r2SCAN ΔSCF on r2SCAN+rVV10 geometries predicts that an F atom (in ClF, which has no bond to the surface; bonded to Cl) of reacted ClF3 (split into ClF (with no bond to the surface), CH3F (with CH3 from the slab, with no bond to the surface) and F (on Si)) on CH3-terminated Si(111) (one CH3 per surface Si atom) (areal coverage of 0.87 per square nanometer) (remark: other products may be lower; less sure, as electrons probably drifted into a level that the hole pulls down; a charge-transfer final state, so the main line may lie higher) has an EB(F 1s) (adsorbate-free surface E_vac = 0, calibrated to one experimental line) of 688.84 eV.